First-principles data

r2SCAN meta-GGA gives Sc₆ReTe₂ in No. 189 a root-mean-square Fermi velocity of 1.84 10⁵ m/s and a ratio of the highest to the lowest plasma frequency of 1.16. r2SCAN meta-GGA gives Li₂AuGa in No. 216 a root-mean-square Fermi velocity of 11.08 10⁵ m/s. r2SCAN meta-GGA gives Au₂ZnAl in No. 225 a root-mean-square Fermi velocity of 14.90 10⁵ m/s. r2SCAN meta-GGA predicts that Nb₁₃Pt₃ in No. 202 has a root-mean-square Fermi velocity of 2.26 10⁵ m/s.